Simulation summary

crystal & case & theory & calculated E_gap [eV] \\
\hline
CoPt & (001) slab, ~9 Å slab cut parallel to the {10-10} planes of the hexagonal parent structure & PW91 & 0.00 \\